Simulation summary

1. C2 Ga2 Ti3 V1 (No. 156): MACE-MPA-0 (machine-learned potential) shear modulus (Hill average) 93.92 GPa, Young's modulus (Hill average) 233.8 GPa, elastic constant C11 280.0 GPa, elastic constant C12 95.22 GPa, elastic constant C13 93.85 GPa, elastic constant C33 249.0 GPa
2. Au1 C1 Mo2 (No. 160): PET-OMAD-S (machine-learned potential) shear modulus (Hill average) 84.65 GPa, Young's modulus (Hill average) 225.4 GPa, elastic constant C11 334.3 GPa, elastic constant C12 151.9 GPa, elastic constant C13 173.6 GPa, elastic constant C33 339.5 GPa
3. Ca2TaNO3 (Cmcm): PBEsol shear modulus (Hill average) 75.12 GPa, Young's modulus (Hill average) 191.8 GPa, Poisson's ratio (Hill average) 0.277, longitudinal speed of sound in a polycrystal 6.540 km/s, transverse speed of sound in a polycrystal 3.634 km/s
4. BaSrPd2Al4 (Amm2): PET-OMAD-S (machine-learned potential) shear modulus (Hill average) 30.40 GPa, Young's modulus (Hill average) 77.04 GPa, Poisson's ratio (Hill average) 0.267, longitudinal speed of sound in a polycrystal 4.391 km/s, transverse speed of sound in a polycrystal 2.475 km/s, elastic Debye temperature 288.9 K
5. C3 N6 Y2 (No. 12): PET-OMAD-S (machine-learned potential) shear modulus (Hill average) 45.05 GPa, Young's modulus (Hill average) 118.2 GPa, Poisson's ratio (Hill average) 0.312, longitudinal speed of sound in a polycrystal 6.773 km/s, transverse speed of sound in a polycrystal 3.538 km/s, elastic Debye temperature 507.8 K
6. As2 H2 O6 Ti1 (No. 147): SevenNet-0+D3(BJ) (machine-learned potential) shear modulus (Hill average) 19.59 GPa, Young's modulus (Hill average) 42.41 GPa, elastic constant C11 86.20 GPa, elastic constant C12 -3.66 GPa, elastic constant C13 10.32 GPa, elastic constant C33 9.86 GPa
7. In5P4Sb (R3m): MACE-MPA-0 (machine-learned potential) shear modulus (Hill average) 22.81 GPa, Young's modulus (Hill average) 60.64 GPa, elastic constant C11 95.58 GPa, elastic constant C12 43.39 GPa, elastic constant C13 38.61 GPa, elastic constant C33 99.98 GPa
8. Cd6 S2 Se3 Te1 (No. 8): PBEsol shear modulus (Hill average) 15.66 GPa, Young's modulus (Hill average) 42.69 GPa, highest zone-centre vibration of the computed cell 268.5 cm⁻¹, energy of mixing from Cd3STe2 and Cd3SSe2 in the P3m1 structure 5.335 meV/atom, Poisson's ratio (Hill average) 0.363, longitudinal speed of sound in a polycrystal 3.650 km/s
9. Co1 Cu1 Mo1 (No. 129): EAM (force field) shear modulus (Hill average) 58.70 GPa, Young's modulus (Hill average) 155.8 GPa, elastic constant C11 202.0 GPa, elastic constant C12 133.3 GPa, elastic constant C13 127.6 GPa, elastic constant C33 176.4 GPa
10. Al1 Ba1 Pd2 (No. 59): PET-OMat-S (machine-learned potential) shear modulus (Hill average) 17.50 GPa, Young's modulus (Hill average) 46.61 GPa, Poisson's ratio (Hill average) 0.332, longitudinal speed of sound in a polycrystal 3.303 km/s, transverse speed of sound in a polycrystal 1.656 km/s, elastic Debye temperature 190.3 K
11. Cu6 S7 Se1 Sn1 W1 (No. 160): PET-MAD-S 1.6 (machine-learned potential) shear modulus (Hill average) 23.25 GPa, Young's modulus (Hill average) 61.55 GPa, highest zone-centre vibration of the computed cell 433.1 cm⁻¹, energy of mixing from Cu6SnWSe8 and Cu6SnWS8 in the F-43m structure 1.331 meV/atom, Poisson's ratio (Hill average) 0.324, longitudinal speed of sound in a polycrystal 4.192 km/s
12. CaPdAu (Imma): PET-OMat-S (machine-learned potential) shear modulus (Hill average) 37.04 GPa, Young's modulus (Hill average) 97.59 GPa, Poisson's ratio (Hill average) 0.317, longitudinal speed of sound in a polycrystal 3.855 km/s, transverse speed of sound in a polycrystal 1.994 km/s, elastic Debye temperature 243.2 K
13. Ge6 S5 Se1 (No. 164): PBEsol shear modulus (Hill average) 52.69 GPa, Young's modulus (Hill average) 126.7 GPa, elastic constant C11 137.2 GPa, elastic constant C12 28.55 GPa, elastic constant C13 47.31 GPa, elastic constant C33 117.3 GPa
14. Cs3RbN6Br2 (P4): PBEsol shear modulus (Hill average) 8.61 GPa, Young's modulus (Hill average) 22.00 GPa, elastic constant C11 28.71 GPa, elastic constant C12 12.91 GPa, elastic constant C13 9.10 GPa
15. Al1 Au1 Cu1 Ga1 (No. 67): PET-OMat-S (machine-learned potential) shear modulus (Hill average) 19.89 GPa, Young's modulus (Hill average) 55.34 GPa, Poisson's ratio (Hill average) 0.391, longitudinal speed of sound in a polycrystal 3.487 km/s, transverse speed of sound in a polycrystal 1.475 km/s, elastic Debye temperature 196.1 K
16. In2AlP2As (P-3m1): PET-OMat-S (machine-learned potential) shear modulus (Hill average) 29.71 GPa, Young's modulus (Hill average) 78.57 GPa, elastic constant C11 123.8 GPa, elastic constant C12 55.90 GPa, elastic constant C13 49.73 GPa, elastic constant C33 107.8 GPa